Calculated properties

compound  system  functional  remark  result
gaseous AlMe(OEt)  name: ethoxo(methyl)aluminium  binary-encounter-Bethe (BEB) theory on G0W0 levels//ωB97X-D3(BJ)  not checked against measurements  electron-impact ionisation rate coefficient for Maxwellian electrons at kT = 2 eV 6.1e-16 m³/s; electron-impact ionisation rate coefficient for Maxwellian electrons at kT = 3 eV 3.9e-15 m³/s; electron-impact ionisation rate coefficient for Maxwellian electrons at kT = 5 eV 2.2e-14 m³/s; electron-impact ionisation rate coefficient for Maxwellian electrons at kT = 10 eV 1.1e-13 m³/s
gaseous GaMe2(dmae)  name: (2-dimethylaminoethoxo)dimethylgallium  binary-encounter-Bethe (BEB) theory on G0W0 levels//ωB97X-D3(BJ)  not checked against measurements  electron-impact ionisation rate coefficient for Maxwellian electrons at kT = 2 eV 6.2e-16 m³/s; electron-impact ionisation rate coefficient for Maxwellian electrons at kT = 3 eV 4.9e-15 m³/s; electron-impact ionisation rate coefficient for Maxwellian electrons at kT = 5 eV 3.2e-14 m³/s; electron-impact ionisation rate coefficient for Maxwellian electrons at kT = 10 eV 1.7e-13 m³/s
gaseous LuBr3  name: lutetium tribromide  binary-encounter-Bethe (BEB) theory on G0W0 levels//ωB97X-D3(BJ)  not checked against measurements  electron-impact ionisation rate coefficient for Maxwellian electrons at kT = 2 eV 5.1e-16 m³/s; electron-impact ionisation rate coefficient for Maxwellian electrons at kT = 3 eV 4.4e-15 m³/s; electron-impact ionisation rate coefficient for Maxwellian electrons at kT = 5 eV 2.8e-14 m³/s; electron-impact ionisation rate coefficient for Maxwellian electrons at kT = 10 eV 1.3e-13 m³/s
gaseous ZrS2  name: zirconium disulfide  binary-encounter-Bethe (BEB) theory on G0W0 levels//ωB97X-D3(BJ)  not checked against measurements  electron-impact ionisation rate coefficient for Maxwellian electrons at kT = 2 eV 1.3e-15 m³/s; electron-impact ionisation rate coefficient for Maxwellian electrons at kT = 3 eV 8.2e-15 m³/s; electron-impact ionisation rate coefficient for Maxwellian electrons at kT = 5 eV 4e-14 m³/s; electron-impact ionisation rate coefficient for Maxwellian electrons at kT = 10 eV 1.5e-13 m³/s
gaseous SeCl(NEt2)  name: chloro(diethylamido)selenium  binary-encounter-Bethe (BEB) theory on G0W0 levels//ωB97X-D3(BJ)  not checked against measurements  electron-impact ionisation rate coefficient for Maxwellian electrons at kT = 2 eV 7.1e-16 m³/s; electron-impact ionisation rate coefficient for Maxwellian electrons at kT = 3 eV 5.2e-15 m³/s; electron-impact ionisation rate coefficient for Maxwellian electrons at kT = 5 eV 3.2e-14 m³/s; electron-impact ionisation rate coefficient for Maxwellian electrons at kT = 10 eV 1.6e-13 m³/s
gaseous Ni(acac)  name: (acetylacetonato)nickel  binary-encounter-Bethe (BEB) theory on G0W0 levels//ωB97X-D3(BJ)  not checked against measurements  electron-impact ionisation rate coefficient for Maxwellian electrons at kT = 2 eV 7.8e-16 m³/s; electron-impact ionisation rate coefficient for Maxwellian electrons at kT = 3 eV 4.9e-15 m³/s; electron-impact ionisation rate coefficient for Maxwellian electrons at kT = 5 eV 2.8e-14 m³/s; electron-impact ionisation rate coefficient for Maxwellian electrons at kT = 10 eV 1.4e-13 m³/s
gaseous VOF3  name: trifluorooxovanadium  binary-encounter-Bethe (BEB) theory on G0W0 levels//ωB97X-D3(BJ)  not checked against measurements  electron-impact ionisation rate coefficient for Maxwellian electrons at kT = 2 eV 2.1e-17 m³/s; electron-impact ionisation rate coefficient for Maxwellian electrons at kT = 3 eV 3.6e-16 m³/s; electron-impact ionisation rate coefficient for Maxwellian electrons at kT = 5 eV 4.2e-15 m³/s; electron-impact ionisation rate coefficient for Maxwellian electrons at kT = 10 eV 3.3e-14 m³/s
gaseous ZnCpMe  name: (cyclopentadienyl)(methyl)zinc  binary-encounter-Bethe (BEB) theory on G0W0 levels//ωB97X-D3(BJ)  not checked against measurements  electron-impact ionisation rate coefficient for Maxwellian electrons at kT = 2 eV 6.7e-16 m³/s; electron-impact ionisation rate coefficient for Maxwellian electrons at kT = 3 eV 4.5e-15 m³/s; electron-impact ionisation rate coefficient for Maxwellian electrons at kT = 5 eV 2.6e-14 m³/s; electron-impact ionisation rate coefficient for Maxwellian electrons at kT = 10 eV 1.3e-13 m³/s
gaseous PdH(hfac)  name: (hexafluoroacetylacetonato)hydridopalladium  binary-encounter-Bethe (BEB) theory on G0W0 levels//ωB97X-D3(BJ)  not checked against measurements  electron-impact ionisation rate coefficient for Maxwellian electrons at kT = 2 eV 3.2e-16 m³/s; electron-impact ionisation rate coefficient for Maxwellian electrons at kT = 3 eV 2.9e-15 m³/s; electron-impact ionisation rate coefficient for Maxwellian electrons at kT = 5 eV 2.1e-14 m³/s; electron-impact ionisation rate coefficient for Maxwellian electrons at kT = 10 eV 1.3e-13 m³/s
gaseous ZrCl2(OMe)2  name: dichlorodimethoxozirconium  binary-encounter-Bethe (BEB) theory on G0W0 levels//ωB97X-D3(BJ)  not checked against measurements  electron-impact ionisation rate coefficient for Maxwellian electrons at kT = 2 eV 3.7e-16 m³/s; electron-impact ionisation rate coefficient for Maxwellian electrons at kT = 3 eV 3.6e-15 m³/s; electron-impact ionisation rate coefficient for Maxwellian electrons at kT = 5 eV 2.5e-14 m³/s; electron-impact ionisation rate coefficient for Maxwellian electrons at kT = 10 eV 1.4e-13 m³/s
gaseous CoO(OH)  name: hydroxooxocobalt  binary-encounter-Bethe (BEB) theory on G0W0 levels//ωB97X-D3(BJ)  not checked against measurements  electron-impact ionisation rate coefficient for Maxwellian electrons at kT = 2 eV 1.1e-16 m³/s; electron-impact ionisation rate coefficient for Maxwellian electrons at kT = 3 eV 1.1e-15 m³/s; electron-impact ionisation rate coefficient for Maxwellian electrons at kT = 5 eV 7.7e-15 m³/s; electron-impact ionisation rate coefficient for Maxwellian electrons at kT = 10 eV 4.3e-14 m³/s
gaseous In(OEt)3  name: triethoxoindium  binary-encounter-Bethe (BEB) theory on Hartree-Fock orbitals with an ωB97M-V threshold  not checked against measurements  electron-impact ionisation rate coefficient for Maxwellian electrons at kT = 2 eV 5.3e-16 m³/s
gaseous Zr(NEtMe)2  name: bis(ethylmethylamido)zirconium  binary-encounter-Bethe (BEB) theory on G0W0 levels//ωB97X-D3(BJ)  not checked against measurements; a ground state's spin is unsure; spin-contaminated  electron-impact ionisation rate coefficient for Maxwellian electrons at kT = 2 eV 4.3e-15 m³/s; electron-impact ionisation rate coefficient for Maxwellian electrons at kT = 3 eV 1.7e-14 m³/s; electron-impact ionisation rate coefficient for Maxwellian electrons at kT = 5 eV 6.8e-14 m³/s; electron-impact ionisation rate coefficient for Maxwellian electrons at kT = 10 eV 2.6e-13 m³/s
gaseous Mo(NtBu)Cl2  name: (tert-butylimido)dichloromolybdenum  binary-encounter-Bethe (BEB) theory on G0W0 levels//ωB97X-D3(BJ)  not checked against measurements  electron-impact ionisation rate coefficient for Maxwellian electrons at kT = 2 eV 6.4e-16 m³/s; electron-impact ionisation rate coefficient for Maxwellian electrons at kT = 3 eV 5.3e-15 m³/s; electron-impact ionisation rate coefficient for Maxwellian electrons at kT = 5 eV 3.5e-14 m³/s; electron-impact ionisation rate coefficient for Maxwellian electrons at kT = 10 eV 1.8e-13 m³/s
gaseous IrCl2(OH)  name: dichloro(hydroxo)iridium  binary-encounter-Bethe (BEB) theory on G0W0 levels//ωB97X-D3(BJ)  not checked against measurements; a ground state's spin is unsure  electron-impact ionisation rate coefficient for Maxwellian electrons at kT = 2 eV 5e-16 m³/s; electron-impact ionisation rate coefficient for Maxwellian electrons at kT = 3 eV 3.8e-15 m³/s; electron-impact ionisation rate coefficient for Maxwellian electrons at kT = 5 eV 2.3e-14 m³/s; electron-impact ionisation rate coefficient for Maxwellian electrons at kT = 10 eV 1.1e-13 m³/s
gaseous SiBr(NMe2)2  name: bromobis(dimethylamido)silicon  binary-encounter-Bethe (BEB) theory on G0W0 levels//ωB97X-D3(BJ)  not checked against measurements  electron-impact ionisation rate coefficient for Maxwellian electrons at kT = 2 eV 1e-15 m³/s; electron-impact ionisation rate coefficient for Maxwellian electrons at kT = 3 eV 6.9e-15 m³/s; electron-impact ionisation rate coefficient for Maxwellian electrons at kT = 5 eV 3.9e-14 m³/s; electron-impact ionisation rate coefficient for Maxwellian electrons at kT = 10 eV 1.9e-13 m³/s
gaseous V(NH2)4  name: tetraamidovanadium  binary-encounter-Bethe (BEB) theory on G0W0 levels//ωB97X-D3(BJ)  not checked against measurements  electron-impact ionisation rate coefficient for Maxwellian electrons at kT = 2 eV 7e-16 m³/s; electron-impact ionisation rate coefficient for Maxwellian electrons at kT = 3 eV 4.7e-15 m³/s; electron-impact ionisation rate coefficient for Maxwellian electrons at kT = 5 eV 2.6e-14 m³/s; electron-impact ionisation rate coefficient for Maxwellian electrons at kT = 10 eV 1.2e-13 m³/s
gaseous SiH3(CF3)  name: (trifluoromethyl)silane  binary-encounter-Bethe (BEB) theory on G0W0 levels//ωB97X-D3(BJ)  not checked against measurements  electron-impact ionisation rate coefficient for Maxwellian electrons at kT = 2 eV 5.2e-17 m³/s; electron-impact ionisation rate coefficient for Maxwellian electrons at kT = 3 eV 6.9e-16 m³/s; electron-impact ionisation rate coefficient for Maxwellian electrons at kT = 5 eV 6.6e-15 m³/s; electron-impact ionisation rate coefficient for Maxwellian electrons at kT = 10 eV 4.6e-14 m³/s
gaseous RhBr  name: rhodium monobromide  binary-encounter-Bethe (BEB) theory on G0W0 levels//ωB97X-D3(BJ)  not checked against measurements  electron-impact ionisation rate coefficient for Maxwellian electrons at kT = 2 eV 7e-16 m³/s; electron-impact ionisation rate coefficient for Maxwellian electrons at kT = 3 eV 4.6e-15 m³/s; electron-impact ionisation rate coefficient for Maxwellian electrons at kT = 5 eV 2.4e-14 m³/s; electron-impact ionisation rate coefficient for Maxwellian electrons at kT = 10 eV 1e-13 m³/s
gaseous MoF2(OH)  name: difluoro(hydroxo)molybdenum  binary-encounter-Bethe (BEB) theory on G0W0 levels//ωB97X-D3(BJ)  not checked against measurements  electron-impact ionisation rate coefficient for Maxwellian electrons at kT = 2 eV 2e-16 m³/s; electron-impact ionisation rate coefficient for Maxwellian electrons at kT = 3 eV 1.6e-15 m³/s; electron-impact ionisation rate coefficient for Maxwellian electrons at kT = 5 eV 1e-14 m³/s; electron-impact ionisation rate coefficient for Maxwellian electrons at kT = 10 eV 5.6e-14 m³/s
gaseous TiCpCl  name: chloro(cyclopentadienyl)titanium  binary-encounter-Bethe (BEB) theory on G0W0 levels//ωB97X-D3(BJ)  not checked against measurements  electron-impact ionisation rate coefficient for Maxwellian electrons at kT = 2 eV 9e-16 m³/s; electron-impact ionisation rate coefficient for Maxwellian electrons at kT = 3 eV 5.8e-15 m³/s; electron-impact ionisation rate coefficient for Maxwellian electrons at kT = 5 eV 3.2e-14 m³/s; electron-impact ionisation rate coefficient for Maxwellian electrons at kT = 10 eV 1.5e-13 m³/s
gaseous BH(tBu)2  name: bis(tert-butyl)borane  binary-encounter-Bethe (BEB) theory on Hartree-Fock orbitals with an ωB97M-V threshold  not checked against measurements  electron-impact ionisation rate coefficient for Maxwellian electrons at kT = 2 eV 3.5e-16 m³/s; electron-impact ionisation rate coefficient for Maxwellian electrons at kT = 3 eV 3.4e-15 m³/s; electron-impact ionisation rate coefficient for Maxwellian electrons at kT = 5 eV 2.5e-14 m³/s; electron-impact ionisation rate coefficient for Maxwellian electrons at kT = 10 eV 1.5e-13 m³/s
gaseous SbH2(NHtBu)  name: (tert-butylamido)dihydridoantimony  binary-encounter-Bethe (BEB) theory on Hartree-Fock orbitals with an ωB97M-V threshold  not checked against measurements  electron-impact ionisation rate coefficient for Maxwellian electrons at kT = 2 eV 6.4e-16 m³/s; electron-impact ionisation rate coefficient for Maxwellian electrons at kT = 3 eV 4.5e-15 m³/s; electron-impact ionisation rate coefficient for Maxwellian electrons at kT = 5 eV 2.7e-14 m³/s; electron-impact ionisation rate coefficient for Maxwellian electrons at kT = 10 eV 1.3e-13 m³/s
gaseous In(tBu)3  name: tris(tert-butyl)indium  binary-encounter-Bethe (BEB) theory on G0W0 levels//ωB97X-D3(BJ)  not checked against measurements  electron-impact ionisation rate coefficient for Maxwellian electrons at kT = 2 eV 1.4e-15 m³/s; electron-impact ionisation rate coefficient for Maxwellian electrons at kT = 3 eV 9.7e-15 m³/s; electron-impact ionisation rate coefficient for Maxwellian electrons at kT = 5 eV 5.8e-14 m³/s; electron-impact ionisation rate coefficient for Maxwellian electrons at kT = 10 eV 2.9e-13 m³/s
gaseous GeMe(OH)2  name: dihydroxo(methyl)germanium  binary-encounter-Bethe (BEB) theory on G0W0 levels//ωB97X-D3(BJ)  not checked against measurements  electron-impact ionisation rate coefficient for Maxwellian electrons at kT = 2 eV 2.9e-16 m³/s; electron-impact ionisation rate coefficient for Maxwellian electrons at kT = 3 eV 2.1e-15 m³/s; electron-impact ionisation rate coefficient for Maxwellian electrons at kT = 5 eV 1.4e-14 m³/s; electron-impact ionisation rate coefficient for Maxwellian electrons at kT = 10 eV 7.1e-14 m³/s
gaseous AuCl(CO)  name: carbonylchlorogold  binary-encounter-Bethe (BEB) theory on G0W0 levels//ωB97X-D3(BJ)  not checked against measurements  electron-impact ionisation rate coefficient for Maxwellian electrons at kT = 2 eV 2.9e-16 m³/s; electron-impact ionisation rate coefficient for Maxwellian electrons at kT = 3 eV 2.5e-15 m³/s; electron-impact ionisation rate coefficient for Maxwellian electrons at kT = 5 eV 1.6e-14 m³/s; electron-impact ionisation rate coefficient for Maxwellian electrons at kT = 10 eV 8.5e-14 m³/s
gaseous Al(tBu)Cl2  name: (tert-butyl)dichloroaluminium  binary-encounter-Bethe (BEB) theory on G0W0 levels//ωB97X-D3(BJ)  not checked against measurements  electron-impact ionisation rate coefficient for Maxwellian electrons at kT = 2 eV 3.8e-16 m³/s; electron-impact ionisation rate coefficient for Maxwellian electrons at kT = 3 eV 3.6e-15 m³/s; electron-impact ionisation rate coefficient for Maxwellian electrons at kT = 5 eV 2.7e-14 m³/s; electron-impact ionisation rate coefficient for Maxwellian electrons at kT = 10 eV 1.5e-13 m³/s
gaseous ZrCp(NH2)3  name: triamido(cyclopentadienyl)zirconium  binary-encounter-Bethe (BEB) theory on G0W0 levels//ωB97X-D3(BJ)  not checked against measurements  electron-impact ionisation rate coefficient for Maxwellian electrons at kT = 2 eV 1.2e-15 m³/s; electron-impact ionisation rate coefficient for Maxwellian electrons at kT = 3 eV 7.9e-15 m³/s; electron-impact ionisation rate coefficient for Maxwellian electrons at kT = 5 eV 4.4e-14 m³/s; electron-impact ionisation rate coefficient for Maxwellian electrons at kT = 10 eV 2e-13 m³/s
gaseous SnMe3(OH)  name: hydroxotrimethyltin  binary-encounter-Bethe (BEB) theory on G0W0 levels//ωB97X-D3(BJ)  not checked against measurements  electron-impact ionisation rate coefficient for Maxwellian electrons at kT = 2 eV 3.2e-16 m³/s; electron-impact ionisation rate coefficient for Maxwellian electrons at kT = 3 eV 2.9e-15 m³/s; electron-impact ionisation rate coefficient for Maxwellian electrons at kT = 5 eV 2e-14 m³/s; electron-impact ionisation rate coefficient for Maxwellian electrons at kT = 10 eV 1.1e-13 m³/s
gaseous BH2Me  name: methylborane  binary-encounter-Bethe (BEB) theory on G0W0 levels//ωB97X-D3(BJ)  not checked against measurements  electron-impact ionisation rate coefficient for Maxwellian electrons at kT = 2 eV 7.2e-17 m³/s; electron-impact ionisation rate coefficient for Maxwellian electrons at kT = 3 eV 8.2e-16 m³/s; electron-impact ionisation rate coefficient for Maxwellian electrons at kT = 5 eV 6.7e-15 m³/s; electron-impact ionisation rate coefficient for Maxwellian electrons at kT = 10 eV 3.9e-14 m³/s
gaseous Cr(CO)3  name: tricarbonylchromium  binary-encounter-Bethe (BEB) theory on G0W0 levels//ωB97X-D3(BJ)  not checked against measurements; a ground state's spin is unsure  electron-impact ionisation rate coefficient for Maxwellian electrons at kT = 2 eV 9.8e-16 m³/s; electron-impact ionisation rate coefficient for Maxwellian electrons at kT = 3 eV 4.7e-15 m³/s; electron-impact ionisation rate coefficient for Maxwellian electrons at kT = 5 eV 2.1e-14 m³/s; electron-impact ionisation rate coefficient for Maxwellian electrons at kT = 10 eV 9.4e-14 m³/s
gaseous Sr(OH)2  name: dihydroxostrontium  binary-encounter-Bethe (BEB) theory on G0W0 levels//ωB97X-D3(BJ)  not checked against measurements  electron-impact ionisation rate coefficient for Maxwellian electrons at kT = 2 eV 4.5e-16 m³/s; electron-impact ionisation rate coefficient for Maxwellian electrons at kT = 3 eV 3e-15 m³/s; electron-impact ionisation rate coefficient for Maxwellian electrons at kT = 5 eV 1.6e-14 m³/s; electron-impact ionisation rate coefficient for Maxwellian electrons at kT = 10 eV 7e-14 m³/s